Crystal & Symmetry & Theory & Magnetization M [μ_B/atom] \\
\hline
monoclinic PuZnSrO5 & C2/c & r²SCAN & 0.00 \\